With r2SCAN+rVV10, we obtain for hexagonal PtTe2 (P6_3mc) a PDOS(EF) of platinum 5d orbitals per eV per atom of Pt of 0.24, a PDOS(EF) of tellurium 5s orbitals per eV per atom of Te of 0.020 and a PDOS(EF) of tellurium 5p orbitals per eV per atom of Te of 0.30.
Calculations on rhombohedral Au2Ba3 (R-3c) with DFT (r2SCAN) yield a PDOS(EF) of barium 5d orbitals per eV per atom of Ba of 0.67 and a PDOS(EF) of gold 5d orbitals per eV per atom of Au of 0.020.